First-principles data

| Crystal | Case | Theory | Remark | Φn(top interface) − Φn(stoichiometric top interface) [eV] |
|---|---|---|---|---|
| Al(111)/wz-Al0.67Sc0.33N(0001)/Al(111) heterostructure under short-circuit conditions | 8 cation planes thick, ordered alloy with zigzag chains of the rarer cation, fcc Al strained to fit the film, abrupt single-domain model, with 1/3 H added for each outermost cation at its top interface, polarized away from the top interface | TASK on r2SCAN+rVV10 geometries | not checked against measurements; an electrode reconstructed; an electrode reconstructed in the reference capacitor | 0.02 |
| zero-bias MIM junction of FE Hf0.5Zr0.5O2(111) (Pca2_1) with Ru(0001) on both sides | 6 cation planes thick, ordered alloy, hcp Ru strained to fit the film, abrupt single-domain model, polarization counted from cubic fluorite, with 1/2 O removed and 1/2 F added for each outermost cation at its top interface, polarized toward the top interface | TASK on r2SCAN+rVV10 geometries | not checked against measurements | -0.14 |
| zero-bias MIM junction of FE Hf0.5Zr0.5O2(001) (Pca2_1) with Mo(110) on both sides | 8 cation planes thick, ordered alloy, bcc Mo strained to fit the film, abrupt single-domain model, polarization counted from cubic fluorite, with 1/2 O removed for each outermost cation at its top interface, polarized away from the top interface | r2SCAN+rVV10 | not checked against measurements | -0.14 |